First-principles data

Q: What does r²SCAN give for a GeSc<sub>2</sub>Te<sub>4</sub>(100) slab (I-4m2) (5.8 Å film)?
A: The surface energy is 0.20 J/m².

Task: estimate the HSE result for an In<sub>2</sub>Al<sub>2</sub>PSb<sub>3</sub>(010) slab (Cm) (10.9 Å film).
Answer: surface energy 0.54 J/m²

Q: What does PET-MAD-S 1.6 (machine-learned potential) give for a SrZn(001) slab (Pnma) (9.3 Å film)?
A: The surface energy is 0.55 J/m².

Q: What does r²SCAN give for an Au<sub>2</sub>GeBi<sub>2</sub>(100) slab (P-1) (7.9 Å film) (remark: doubtful: it includes the strain energy of another functional's geometry)?
A: The surface energy is 0.32 J/m².